Calculated properties

Task: estimate the DFT-r2SCAN result for cubic MgMnNiRh (space group F-43m).
Answer: plasma frequency 4.99 eV, v_F,rms 5.91 ×10⁵ m/s, bulk resistivity × electron mean free path 12.1 ×10⁻¹⁶ Ω m² and spin polarisation of the current 3 %

Q: What does r2SCAN+U give for BaLa2TiO5 (space group Immm)?
A: The plasma frequency is 0.31 eV, the v_F,rms is 1.49 ×10⁵ m/s, the bulk resistivity × electron mean free path is 801 ×10⁻¹⁶ Ω m², the ω_p,min is 0.22 eV, the Drude plasma energy (maximum over directions) is 0.40 eV and the resistivity–mean free path product along the best axis is 535 ×10⁻¹⁶ Ω m².

Task: estimate the DFT-r2SCAN result for Sr5Zn2Sn (space group I4/mcm).
Answer: plasma frequency 1.99 eV, v_F,rms 2.65 ×10⁵ m/s, bulk resistivity × electron mean free path 36.1 ×10⁻¹⁶ Ω m², ω_p,min 1.08 eV, Drude plasma energy (maximum over directions) 2.32 eV and resistivity–mean free path product along the best axis 27.4 ×10⁻¹⁶ Ω m²

Task: estimate the DFT-r2SCAN result for YGa2Sb (space group P4/mmm).
Answer: plasma frequency 5.49 eV, v_F,rms 9.31 ×10⁵ m/s, bulk resistivity × electron mean free path 15.8 ×10⁻¹⁶ Ω m², ω_p,min 5.42 eV, Drude plasma energy (maximum over directions) 5.63 eV and resistivity–mean free path product along the best axis 14.9 ×10⁻¹⁶ Ω m²

Q: What does DFT-r2SCAN give for hexagonal Sc6IrSn2 (space group P-62m)?
A: The plasma frequency is 2.38 eV, the v_F,rms is 2.68 ×10⁵ m/s, the bulk resistivity × electron mean free path is 26.1 ×10⁻¹⁶ Ω m², the ω_p,min is 1.57 eV, the Drude plasma energy (maximum over directions) is 3.48 eV and the resistivity–mean free path product along the best axis is 13.7 ×10⁻¹⁶ Ω m².

Q: What does DFT-r2SCAN give for cubic HfCoNiGa (space group F-43m)?
A: The plasma frequency is 3.52 eV, the v_F,rms is 5.85 ×10⁵ m/s, the bulk resistivity × electron mean free path is 25.3 ×10⁻¹⁶ Ω m² and the spin polarisation of the current is 98 %.

Q: What does DFT-r2SCAN give for tetragonal LaSc3Ag2 (space group P4/mmm)?
A: The plasma frequency is 3.36 eV, the v_F,rms is 3.64 ×10⁵ m/s, the bulk resistivity × electron mean free path is 16.7 ×10⁻¹⁶ Ω m², the ω_p,min is 1.85 eV, the Drude plasma energy (maximum over directions) is 3.90 eV and the resistivity–mean free path product along the best axis is 12.6 ×10⁻¹⁶ Ω m².

Task: estimate the DFT-r2SCAN result for Mg6PdSb2 (space group P-62m).
Answer: plasma frequency 3.81 eV, v_F,rms 5.04 ×10⁵ m/s, bulk resistivity × electron mean free path 18.6 ×10⁻¹⁶ Ω m², ω_p,min 3.57 eV, Drude plasma energy (maximum over directions) 3.93 eV and resistivity–mean free path product along the best axis 17.8 ×10⁻¹⁶ Ω m²

Task: estimate the DFT-r2SCAN result for monoclinic VNi6Rh2 (space group C2/m).
Answer: plasma frequency 3.57 eV, v_F,rms 2.49 ×10⁵ m/s, bulk resistivity × electron mean free path 11.1 ×10⁻¹⁶ Ω m², ω_p,min 3.40 eV, Drude plasma energy (maximum over directions) 3.88 eV and resistivity–mean free path product along the best axis 10.2 ×10⁻¹⁶ Ω m²

Task: estimate the DFT-r2SCAN result for tetragonal Sr2Cu4ZnGa3 (space group P-4m2).
Answer: plasma frequency 5.03 eV, v_F,rms 6.16 ×10⁵ m/s, bulk resistivity × electron mean free path 13.0 ×10⁻¹⁶ Ω m², ω_p,min 4.47 eV, Drude plasma energy (maximum over directions) 5.29 eV and resistivity–mean free path product along the best axis 11.3 ×10⁻¹⁶ Ω m²

Task: estimate the DFT-r2SCAN result for ZrPtGe (space group Pnma).
Answer: plasma frequency 0.95 eV, v_F,rms 3.26 ×10⁵ m/s, bulk resistivity × electron mean free path 183 ×10⁻¹⁶ Ω m², ω_p,min 0.86 eV, Drude plasma energy (maximum over directions) 1.10 eV and resistivity–mean free path product along the best axis 136 ×10⁻¹⁶ Ω m²

Q: What does r2SCAN+rVV10 give for rhombohedral SrCaIrGa (space group R3m)?
A: The plasma frequency is 3.46 eV, the v_F,rms is 4.73 ×10⁵ m/s, the bulk resistivity × electron mean free path is 20.8 ×10⁻¹⁶ Ω m², the ω_p,min is 3.14 eV, the Drude plasma energy (maximum over directions) is 3.61 eV and the resistivity–mean free path product along the best axis is 20.1 ×10⁻¹⁶ Ω m².

Q: What does DFT-r2SCAN give for Mg3Ru2 (space group P4132)?
A: The plasma frequency is 2.13 eV, the v_F,rms is 2.74 ×10⁵ m/s and the bulk resistivity × electron mean free path is 32.1 ×10⁻¹⁶ Ω m².

Task: estimate the DFT-r2SCAN result for orthorhombic YFeAl (space group Imma).
Answer: plasma frequency 2.58 eV, v_F,rms 2.93 ×10⁵ m/s, bulk resistivity × electron mean free path 23.8 ×10⁻¹⁶ Ω m², ω_p,min 2.35 eV, Drude plasma energy (maximum over directions) 2.85 eV and resistivity–mean free path product along the best axis 20.3 ×10⁻¹⁶ Ω m²

Task: estimate the r2SCAN+rVV10 result for La4SI5 (space group C2/m).
Answer: plasma frequency 1.56 eV, v_F,rms 3.28 ×10⁵ m/s, bulk resistivity × electron mean free path 81.1 ×10⁻¹⁶ Ω m², ω_p,min 0.39 eV, Drude plasma energy (maximum over directions) 2.56 eV and resistivity–mean free path product along the best axis 35.1 ×10⁻¹⁶ Ω m²

Task: estimate the r2SCAN+rVV10 result for monoclinic Sr2In3Bi2 (space group C2/m).
Answer: plasma frequency 3.82 eV, v_F,rms 6.55 ×10⁵ m/s, bulk resistivity × electron mean free path 24.7 ×10⁻¹⁶ Ω m², ω_p,min 2.30 eV, Drude plasma energy (maximum over directions) 4.74 eV and resistivity–mean free path product along the best axis 17.4 ×10⁻¹⁶ Ω m²